Computed values

According to PBE, T′-phase CuPr2O4 (ε_biax = +1% in the (001) plane) has a net magnetic moment of 0.5 μB/atom.